When Re2NiOs (Ama2, #40) is calculated with r2SCAN, the average volume per atom is 13.4 Å³/atom.

We ran r2SCAN on OsIF5 (C2/m, #12) and found that its average volume per atom is 19.2 Å³/atom.

When TlVO3 (Pbcm, #57) is calculated with PBE, the average volume per atom is 18.0 Å³/atom.

We ran r2SCAN on CsRbO (P2_1/m, #11) and found that its average volume per atom is 28.7 Å³/atom.